DFT results

Q: What does DFT-r2SCAN give for NaLiCrO$_{4}$ (Imma, #74)?
A: The mean atomic volume is 11 Å³/atom.

Q: What does DFT-r2SCAN give for AuSn2As2 (R-3m)?
A: The total magnetic moment per atom is 0.0 μB per atom.

Q: What does DFT-r2SCAN give for LaMnSiO (P4/nmm)?
A: The D$_{calc}$ is 5.34 g/cm^3, the ΔE vs. competing phases is 88 meV/atom, the E$_{coh}$ is 5.44 eV atom⁻¹ and the DOS at the Fermi level is 0.20 per eV per atom.

Q: What does DFT-r2SCAN give for Ac$_{2}$MnTcO$_{6}$ (Pmma, #51)?
A: The computed minimum direct band gap is 0.41 eV.

Q: What does DFT-r2SCAN give for LiV$_{4}$O$_{5}$ (C2/m, #12)?
A: The total magnetic moment per atom is 0.0 μB per atom.

Task: estimate the r2SCAN+U result for Ac$_{2}$MnReO$_{6}$ (Fm$\bar{3}$m, #225).
Answer: largest site-resolved magnetic moment 4.08 μB, net magnetization 0.17 T and energy advantage of parallel spin alignment over the best alternative arrangement -101 meV per magnetic atom

Task: estimate the r2SCAN+rVV10 with independent particles and HSE06's gap, where absorption reaches 1 per μm result for La2InSe4Cl (Pbam) (gap: HSE06, wavelength: 589, thickness: 500) (remark: by direct transitions alone, 0.25 eV above the indirect gap).
Answer: photon energy at which the absorption coefficient reaches 1 μm⁻¹ 1.83 eV

Q: What does r2SCAN+rVV10 give for Ba$_{2}$ZnO$_{2}$Te (P4/mmm, #123)?
A: The D$_{calc}$ is 6.33 g/cm^3, the ΔE vs. competing phases is 60 meV/atom and the E$_{coh}$ is 4.57 eV atom⁻¹.

Q: What does DFT-PBE give for Ba$_{2}$HgSb$_{2}$ (Ibam, #72)?
A: The total magnetic moment per atom is 0.0 μB per atom.

Q: What does r2SCAN+rVV10 give for RbAu$_{3}$S$_{2}$ (Cmcm, #63)?
A: The D$_{calc}$ is 7.10 g/cm^3 and the E$_{coh}$ is 3.50 eV atom⁻¹.

Q: What does DFT-PBE give for Ta$_{3}$Nb$_{3}$InSn (R3, #146)?
A: The bulk modulus is 164 GPa.

Q: What does DFT-r2SCAN give for CaMnGe (P-62m)?
A: The heat of formation is -0.5 eV atom⁻¹.

Q: What does optB86b-vdW give for BaRhSi (Pnma)?
A: The heat of formation is -0.6 eV atom⁻¹.

Task: estimate the r2SCAN+U result for MnZrV$_{2}$O$_{8}$ (I$\bar{4}$, #82) (remark: the magnetic order is undecided).
Answer: largest site-resolved magnetic moment 4.32 μB, net magnetization 0.00 T and energy advantage of parallel spin alignment over the best alternative arrangement 0.0 meV per magnetic atom

Task: estimate the DFT-r2SCAN result for Li3Ba2Pt12Ga2 (C2/m) (no spin).
Answer: heat of formation -0.6 eV atom⁻¹

Q: What does DFT-r2SCAN give for TiVNi (Cmcm, #63) (spin-paired calculation)?
A: The G-modulus is 71 GPa and the Young's modulus is 189 GPa.

Task: estimate the DFT-PBEsol result for Ba2(BF4)F3 (I-4m2).
Answer: heat of formation -3.5 eV atom⁻¹

Task: estimate the r2SCAN+rVV10 result for Eu$_{2}$NiO$_{4}$ (I4/mmm, #139).
Answer: heat of formation -2.6 eV atom⁻¹

Q: What does DFT-PBE give for MgNiSb (Pnma, #62)?
A: The mean atomic volume is 19 Å³/atom.

Q: What does DFT-r2SCAN give for Mg(BF$_{4}$)I (C2/c, #15)?
A: The D$_{calc}$ is 3.32 g/cm^3 and the E$_{coh}$ is 4.60 eV atom⁻¹.

Q: What does DFT-HSE06 give for 2H-LiTaS$_{2}$?
A: The K$_{HSE06}$ is 93 GPa, the shear modulus (HSE06) is 66 GPa and the E (HSE06) is 161 GPa.

Task: estimate the DFT-PBEsol result for Na$_{3}$W$_{2}$Mo$_{2}$O$_{13}$ (I4/mmm, #139).
Answer: D$_{calc}$ 5.47 g/cm^3 and DOS at the Fermi level 0.06 per eV per atom

Task: estimate the r2SCAN+U, with Eu²⁺ and U = 5 eV result for EuZnH$_{4}$ (I4$_{1}$/a, #88).
Answer: lowest empty 4f level in r2SCAN+U 10.8 eV and energy position of the topmost occupied 4f state from r²SCAN+U 0.4 eV

Q: What does r2SCAN+rVV10 give for CaCuScTe$_{3}$ (Cmcm, #63)?
A: The mean atomic volume is 26 Å³/atom.